Computed values

At the vdW-DF3-opt2 level, AlZnIr2 (P4/mmm) shows a DOS near E_F (about ±0.2 eV) of 0.239 states/eV per atom and an average Fermi velocity of 9.092 10⁵ m/s.
According to optB86b-vdW, Au6ZrSc (P4/mmm) has a DOS near E_F (about ±0.2 eV) of 0.898 states/eV per atom.
According to LAK, Zn2Au3Mo (P4/mmm) (constrained to the MoRh3Zn2 lattice) has a DOS near E_F (about ±0.2 eV) of 0.397 states/eV per atom.
At the GGA-PBEsol level, PdPtH6 (R-3) (-1.6% biaxial strain in the (10-10) plane) shows a DOS near E_F (about ±0.2 eV) of 0.136 states/eV per atom, an E(ε) − E(0) of 0.570 meV per atom and a mean in-plane stress σ_∥ (positive = tensile) of -1.021 GPa.
At the r²SCAN level, TiNb2Sn (P42/mmc) shows a DOS near E_F (about ±0.2 eV) of 1.472 states/eV per atom.
According to OFR2, PdWNbZr (Immm) (+2% uniaxial strain parallel to [010]) has a DOS near E_F (about ±0.2 eV) of 0.855 states/eV per atom.
According to GGA-PBEsol, AgGeBi (P3m1) has a DOS near E_F (about ±0.2 eV) of 0.422 states/eV per atom and an average Fermi velocity of 8.543 10⁵ m/s.
According to GGA-PBEsol, AlNb2C (R3m) (constrained to the Nb2GaC lattice) has a DOS near E_F (about ±0.2 eV) of 0.380 states/eV per atom and an average Fermi velocity of 4.880 10⁵ m/s.
According to GGA-PBEsol, LaCuSb (I41md) has a DOS near E_F (about ±0.2 eV) of 0.705 states/eV per atom, a G_H of 48.93 GPa, a Young's modulus (Voigt–Reuss–Hill average) of 122.7 GPa, a second-order elastic constant C11 of 132.3 GPa, a second-order elastic constant C12 of 52.37 GPa and a second-order elastic constant C13 of 53.77 GPa.
According to WC, In2CoSc3 (P4/mmm) has a DOS near E_F (about ±0.2 eV) of 0.534 states/eV per atom, a spin polarization P close to the Fermi level of -1.45 % and a maximum site-projected spin moment of 0.793 μ_B.
At the OFR2 level, Ga2V3TaC2 (P3m1) shows a DOS near E_F (about ±0.2 eV) of 0.563 states/eV per atom.
At the GGA-PBEsol level, AlWMo (Fmm2) (constrained to the TiWAl lattice) shows a DOS near E_F (about ±0.2 eV) of 0.734 states/eV per atom.
According to HISS, MoNbN (Pmn21) has a DOS near E_F (about ±0.2 eV) of 0.493 states/eV per atom.
According to r²SCAN, ε1-tricopper germanide (-1% uniaxial strain parallel to [001]) has a DOS near E_F (about ±0.2 eV) of 0.258 states/eV per atom, an E(ε) − E(0) of 0.359 meV per atom and a uniaxial tensile stress (negative in compression) of -1.094 GPa.
At the rMS-RPBEl level, Al3NiHf2 (R-3m) shows a DOS near E_F (about ±0.2 eV) of 0.851 states/eV per atom.
According to HSE, dhcp palladium has a DOS near E_F (about ±0.2 eV) of 1.560 states/eV per atom and an average Fermi velocity of 2.962 10⁵ m/s.